When Sr₈Mn₄Ge₇SiO₄S₂₄ [Cm, #8] is calculated with r2SCAN, the maximum local magnetic moment is 4.19 Bohr magnetons, the Js is 0.00 T and the energetic preference for ferromagnetism over the lowest-lying alternative ordering is -12 meV per magnetic atom.